Calculated properties

| Compound | Symmetry | Case | Theory | Remark | Result |
|---|---|---|---|---|---|
| tetragonal Ca2TaO4 | No. 139 | at 2 gigapascals | r2SCAN meta-GGA | - | average DOS within approximately ±0.2 eV of the Fermi level 0.344 states/eV per atom |
| trigonal BaYPd2Ga2 | No. 164 | - | WC | - | average DOS within approximately ±0.2 eV of the Fermi level 0.740 states/eV per atom |
| Sc2SeTe | R-3m | - | SCAN+rVV10 | - | average DOS within approximately ±0.2 eV of the Fermi level 0.551 states/eV per atom; mean Fermi speed 3.330 10⁵ m/s |
| cubic CdNbCu4 | No. 216 | - | vdW-DF-cx | - | average DOS within approximately ±0.2 eV of the Fermi level 0.906 states/eV per atom |
| orthorhombic CoBiSe | No. 31 | - | DFT-LDA | - | average DOS within approximately ±0.2 eV of the Fermi level 0.420 states/eV per atom |
| tetragonal Hf3Si2 | No. 127 | biaxial ε∥ = +0.5%, (001) plane | DFT-LDA | - | average DOS within approximately ±0.2 eV of the Fermi level 0.734 states/eV per atom |
| tetragonal Fr2WOCl5 | No. 107 | biaxial ε∥ = +2%, (001) plane | DFT (PBEsol) | doubtful: the average over energy may be far from the value at the Fermi level itself, and can even change the other way | average DOS within approximately ±0.2 eV of the Fermi level 0.513 states/eV per atom |
| CaLu2SbN | P4/mmm | on the lattice of CaLa2SbN | SG4 | - | average DOS within approximately ±0.2 eV of the Fermi level 0.890 states/eV per atom |
| cubic HfZrRe4 | No. 216 | - | DFT (PBEsol) | - | average DOS within approximately ±0.2 eV of the Fermi level 1.084 states/eV per atom; polycrystalline shear modulus in the Voigt-Reuss-Hill approximation 61.82 GPa; E_Hill 172.4 GPa; elastic tensor component C11 322.5 GPa; elastic tensor component C12 247.6 GPa; elastic tensor component C44 86.45 GPa |
| NiAs-type AuSn | - | uniaxial strain ∥ [11-20]: -0.5% | HSE06 hybrid DFT | - | average DOS within approximately ±0.2 eV of the Fermi level 0.304 states/eV per atom; mean Fermi speed 12.61 10⁵ m/s |
| hexagonal YPtSn | No. 186 | - | WC | - | average DOS within approximately ±0.2 eV of the Fermi level 0.620 states/eV per atom |
| tetragonal TiAg2Sb | No. 123 | using the TiCu2Sb cell parameters | r2SCAN+SOC | - | average DOS within approximately ±0.2 eV of the Fermi level 0.426 states/eV per atom; mean Fermi speed 4.694 10⁵ m/s |
| Hf4InGaC2 | P-6m2 | - | DFT-LDA | - | average DOS within approximately ±0.2 eV of the Fermi level 0.270 states/eV per atom |
| trigonal Y3AsBi2 | No. 164 | - | r2SCAN+SOC | - | average DOS within approximately ±0.2 eV of the Fermi level 0.166 states/eV per atom |
| trigonal InGa2PSb2 | No. 156 | - | r2SCAN meta-GGA | - | average DOS within approximately ±0.2 eV of the Fermi level 0.073 states/eV per atom |
| orthorhombic Cu3Al | No. 44 | - | r2SCAN meta-GGA | - | average DOS within approximately ±0.2 eV of the Fermi level 0.279 states/eV per atom; mean Fermi speed 9.256 10⁵ m/s |